DFT results

PBEsol gives ordered In<sub>0.5</sub>Ga<sub>1.5</sub>O<sub>3</sub> (space group R3) (-1.2% (0001) biaxial strain) an out-of-plane strain ε<sub>⊥</sub> for the (0001) orientation of 1.012 %.